First-principles data

We ran r²SCAN on AgWSbO6 (space group P-31c) and found that its dimensionless Fröhlich coupling strength for electrons is 2.91, its electron polaron binding energy Ep is 114 meV, its electron polaron mass is 1.3 m₀, its hole Fröhlich coupling constant is 3.72, its polaron binding energy for holes is 169 meV and its m* (hole polaron) is 4.2 m₀.